ZrN [Fm-3m], under a constant hydrostatic tension of 2 GPa, in shear on (110) along [1-10], other stresses relaxed, stress and strain counted from the hydrostatic state
functional: r²SCAN
remark: past the first instability in r2SCAN
distance between the Zr-N neighbours that the load stretches most (at 14% shear strain): 2.503 Å
distance between the Zr-N neighbours that the load stretches most (at 17.5% shear strain): 2.568 Å
distance between the Zr-N neighbours that the load stretches most (at 21% shear strain): 2.636 Å
distance between the Zr-N neighbours that the load stretches most (at 24.5% shear strain): 2.705 Å